First-principles data

Cu$_2$O(100) with a bridging OH density of 5.6 nm⁻², as a model of the native oxide on Cu, reaction CoCp2 → C10H9Co* + H* (by C-H scission; CoCp2 = bis(cyclopentadienyl)cobalt), 1.43 nm² slab cell, gas phase at 10 Pa
functional: transition-state theory on rev-vdW-DF2//r2SCAN+rVV10
remark: this method missed its lab check on sticking probabilities; a higher saddle may lie on the way; with estimated vibrations
log10 of the surface reaction rate constant relative to the adsorbed state, k in s⁻¹, T = 250 °C: 1.0

monoclinic ZrO$_2$($\bar{1}$11), hydroxylated (4.5 bridging OH per nm²), reaction C6H6N* + H2 → aniline + H* at a full inhibitor layer of aniline (bound by aniline + OH* → C6H6N* + H2O; 2.3 per nm²), 1.33 nm² slab cell, gas phase at 10 Pa
functional: transition-state theory on rev-vdW-DF2//r2SCAN+rVV10
remark: r2SCAN+rVV10 missed its lab check on layers' densities and losses; with estimated vibrations
log10 of the surface reaction rate constant relative to the adsorbed state, k in s⁻¹, T = 250 °C: 2.3

AlN(0001), with NH2 on three in four of the top Al atoms and NH3 on the rest, reaction N-H* + Ru(EtCp)(NC4H4) → N-Ru(NC4H4)* + EtCpH (Ru(EtCp)(NC4H4) = (ethylcyclopentadienyl)(pyrrolyl)ruthenium), 1.00 nm² cell, gas at 10 Pa
functional: transition-state theory on optB88-vdW//r2SCAN+rVV10
remark: r2SCAN+rVV10 missed its lab check on sticking probabilities; a higher saddle may lie on the way; a lower path may exist; crowded by its periodic images; the polar slab has an unscreened field; with estimated vibrations
log10 of the surface reaction rate constant relative to the adsorbed state, k in s⁻¹, T = 250 °C: -9.5

pristine (100) surface of TiN, reaction Ru(dmbd)(CO)3 → Ru(CO)3* + dmbd* (Ru(dmbd)(CO)3 = tricarbonyl(2,3-dimethylbutadiene)ruthenium) at a full inhibitor layer of butanal (bound by butanal → C4H7O* + ½ H2; 5.6 per nm²), 1.78 nm² slab cell, gas phase at 10 Pa
functional: transition-state theory on rev-vdW-DF2//r2SCAN+rVV10
remark: not checked against measurements; from a constrained structure, not a true saddle; the inhibitors move aside, over an unknown barrier; with estimated vibrations
log10 of the surface reaction rate constant relative to the adsorbed state, k in s⁻¹, T = 250 °C: -43.6

Si(100)-(2×1) with one Si–OH and one Si–H per dimer and all Si–OH sites along the same edge of the row, reaction O-H* + Ru(EtCp)2 → O-Ru(EtCp)* + EtCpH (Ru(EtCp)2 = bis(ethylcyclopentadienyl)ruthenium) at a full inhibitor layer of (dimethylamino)trimethylsilane (bound by SiMe3(NMe2) + H* → SiC3H9* + C2H7N; 3.4 per nm²), less one molecule per cell,, 1.18 nm² slab cell, gas phase at 10 Pa
functional: transition-state theory on optB88-vdW//r2SCAN+rVV10
remark: not checked against measurements; a higher saddle may lie on the way; a spectator ligand has slipped on or left its metal; an unconfirmed saddle; with estimated vibrations
log10 of the surface reaction rate constant relative to the adsorbed state, k in s⁻¹, T = 250 °C: -24.4

bare (110) face of tungsten, reaction MoCl5 → MoCl5* (between the inhibitors) at a full inhibitor layer of 1-hexene (bound by BuCHCH2 → C6H11* + ½ H2; 3.4 per nm²), 1.48 nm² slab cell, gas phase at 10 Pa
functional: transition-state theory on optB88-vdW//r2SCAN+rVV10
remark: not checked against measurements; from a constrained structure, not a true saddle; the adsorbed precursor is ionized, so this holds only at about one per cell; the inhibitors move aside, over an unknown barrier; the top may be a constrained point on the way into the layer; with estimated vibrations
log10 of the surface reaction rate constant relative to the adsorbed state, k in s⁻¹, T = 400 °C: 5.2

Mo(110) with a (2×1) array of threefold-coordinated O adatoms at a coverage of 0.5 ML, reaction aniline → C6H6N* + H* (by C-H scission, with the H going to the surface's O), 1.12 nm² slab cell, gas phase at 10 Pa
functional: transition-state theory on rev-vdW-DF2//r2SCAN+rVV10
remark: this method missed its lab check on sticking probabilities; with estimated vibrations
log10 of the surface reaction rate constant relative to the adsorbed state, k in s⁻¹, T = 250 °C: 3.5

amorphous Al2O3 with 7.2 OH per nm², reaction O-H* + Ru(EtCp)2 → O-Ru(EtCp)* + EtCpH (Ru(EtCp)2 = bis(ethylcyclopentadienyl)ruthenium) at a full inhibitor layer of butylphosphonic acid (bound by BuPO3H2 + OH* → PC4H10O3* + H2O; 5.4 per nm²), less one molecule per cell,, 1.11 nm² cell, gas at 10 Pa
functional: transition-state theory on optB88-vdW//r2SCAN+rVV10
remark: not checked against measurements; a structure isn't fully relaxed; from a constrained structure, not a true saddle; one patch of a glass that a learned potential made; the reference layer relaxed to a lower form; the slab has a lower form; with estimated vibrations
log10 of the surface reaction rate constant relative to the adsorbed state, k in s⁻¹, T = 250 °C: -50.5

amorphous HfO2 with 6.7 OH per nm², reaction O-H* + Ru(PhEt)(Et-chd) → O-Ru(Et-chd)(PhEt·H)* (Ru(PhEt)(Et-chd) = (1-ethyl-1,4-cyclohexadiene)(ethylbenzene)ruthenium), 1.19 nm² cell, gas at 10 Pa
functional: transition-state theory on optB88-vdW//r2SCAN+rVV10
remark: r2SCAN+rVV10 missed its lab check on sticking probabilities; a lower path may exist; crowded by its periodic images; one patch of a glass that a learned potential made; with estimated vibrations
log10 of the surface reaction rate constant relative to the adsorbed state, k in s⁻¹, T = 250 °C: -5.2

bare (111) face of copper, reaction Hf(NMe2)4 → Hf(NMe2)3* + NMe2* (Hf(NMe2)4 = tetrakis(dimethylamido)hafnium) at a full inhibitor layer of 1-hexyne (bound by BuCCH → C6H9* + ½ H2; 6.1 per nm²), less one molecule per cell,, 1.48 nm² slab cell, gas phase at 10 Pa
functional: transition-state theory on optB88-vdW//r2SCAN+rVV10
remark: not checked against measurements; a surface atom is drawn up, over an unknown barrier; from a constrained structure, not a true saddle; its electronic state is in doubt; the inhibitors move aside, over an unknown barrier; with estimated vibrations
log10 of the surface reaction rate constant relative to the adsorbed state, k in s⁻¹, T = 250 °C: -30.9

amorphous Si$_3$N$_4$ with surface densities of 4.3 NH$_2$ and 4.3 NH per nm², reaction [C11H19O2]* + Ru(EtCp)2 → EtCp* + [C11H19O2]Ru(EtCp) (Ru(EtCp)2 = bis(ethylcyclopentadienyl)ruthenium) at a full inhibitor layer of 2,2,6,6-tetramethyl-3,5-heptanedione (enol) (bound by Hthd + NH2* → C11H19O2* + NH3; 1.7 per nm²), less one molecule per cell,, 1.16 nm² slab cell, gas phase at 10 Pa
functional: transition-state theory on ωB97M-V//r2SCAN+rVV10
remark: not checked against measurements; crowded by its periodic images; from a constrained structure, not a true saddle; its edge-sharing tetrahedra may be unusually reactive; one patch of a glass that a learned potential made; the reference layer relaxed to a lower form; the slab has a lower form; with estimated vibrations
log10 of the surface reaction rate constant relative to the adsorbed state, k in s⁻¹, T = 250 °C: -61.1

methylated amorphous SiO2 (a model of SiOCH), with 2.8 Si-CH3 and 1.4 OH per nm², reaction O-H* + Ru(tmm)(CO)3 → O-Ru(CO)3(tmm·H)* (Ru(tmm)(CO)3 = tricarbonyl(trimethylenemethane)ruthenium) at a full inhibitor layer of benzoic acid (bound by PhCOOH + OH* → C7H5O2* + H2O; 0.7 per nm²), 1.45 nm² cell, gas at 10 Pa
functional: transition-state theory on optB88-vdW//r2SCAN+rVV10
remark: not checked against measurements; one patch of a glass that a learned potential made; the slab may have a lower form; with estimated vibrations
log10 of the surface reaction rate constant relative to the adsorbed state, k in s⁻¹, T = 250 °C: -4.1

a-InGaZnO$_4$ with a surface OH coverage of 6.9 per nm², reaction [C6H6N]* + Hf(NMe2)4 → NMe2* + [C6H6N]Hf(NMe2)3 (Hf(NMe2)4 = tetrakis(dimethylamido)hafnium) at a full inhibitor layer of aniline (bound by aniline + OH* → C6H6N* + H2O; 4.3 per nm²), less one molecule per cell,, 1.16 nm² slab cell, gas phase at 10 Pa
functional: transition-state theory on optB88-vdW//r2SCAN+rVV10
remark: not checked against measurements; may be too low, as electrons probably enter the slab's coarsely sampled conduction band; one patch of a glass that a learned potential made; the slab has a lower form; with estimated vibrations
log10 of the surface reaction rate constant relative to the adsorbed state, k in s⁻¹, T = 250 °C: -15.3

amorphous TiO2 with 4.1 OH per nm², reaction [C5H5N]H* + Hf(NMe2)4 → [C5H5N]Hf(NMe2)3* + HNMe2 (Hf(NMe2)4 = tetrakis(dimethylamido)hafnium) at a full inhibitor layer of pyridine (bound by pyridine + H* → C5H6N*; 1.4 per nm²), less one molecule per cell,, 1.46 nm² cell, gas at 10 Pa
functional: transition-state theory on optB88-vdW//r2SCAN+rVV10
remark: not checked against measurements; a higher saddle may lie on the way; from a constrained structure, not a true saddle; one patch of a glass that a learned potential made; with estimated vibrations
log10 of the surface reaction rate constant relative to the adsorbed state, k in s⁻¹, T = 250 °C: 2.4

bare (0001) face of ruthenium, reaction HfCp(NMe2)3 → Hf(C5H5)(NMe2)2* + NMe2* (HfCp(NMe2)3 = (cyclopentadienyl)tris(dimethylamido)hafnium) at a full inhibitor layer of hexanethiol (bound by HexSH → C6H13S* + ½ H2; 5.7 per nm²), less one molecule per cell,, 1.57 nm² slab cell, gas phase at 10 Pa
functional: transition-state theory on rev-vdW-DF2//r2SCAN+rVV10
remark: not checked against measurements; a structure isn't fully relaxed; from a constrained structure, not a true saddle; the inhibitors move aside, over an unknown barrier; with estimated vibrations
log10 of the surface reaction rate constant relative to the adsorbed state, k in s⁻¹, T = 250 °C: -45.8

wurtzite CoO(0001) with 5.7 bridging OH per nm² (a model of cobalt's native oxide), reaction [C5H7O2]* + Hf(NMe2)4 → NMe2* + [C5H7O2]Hf(NMe2)3* (Hf(NMe2)4 = tetrakis(dimethylamido)hafnium) at a full inhibitor layer of acetylacetone (enol) (bound by Hacac + OH* → C5H7O2* + H2O; 2.8 per nm²), 1.40 nm² cell, gas at 10 Pa
functional: transition-state theory on optB88-vdW//r2SCAN+rVV10
remark: not checked against measurements; a higher saddle may lie on the way; an unconfirmed saddle; other bonds change too; this method nearly closes the oxide's gap; with estimated vibrations
log10 of the surface reaction rate constant relative to the adsorbed state, k in s⁻¹, T = 250 °C: -22.2